Computed values

| crystal | space group | system | method | remark | specific surface energy [J/m2] |
|---|---|---|---|---|---|
| rock-salt CsF | Fm-3m | (1 0 0) facet | r2SCAN+rVV10 | - | 0.23 |
| orthorhombic Sb3AsS6 | Pmc21 | (0 0 1) facet | r2SCAN+rVV10 | - | 0.23 |
| NaBaBi | P-62m | (11-20) surface | r2SCAN | may be polar | 0.55 |
| cubic Ti3SbN | Pm-3m | (1 0 0) facet | r2SCAN | - | 1.22 |